DFT results

| Formula | Space group | Functional | Hole eff. mass (directional harmonic avg.) [m₀] |
|---|---|---|---|
| GeLi<sub>2</sub>RaTe<sub>4</sub> | I-42m | r2SCAN | 0.599 |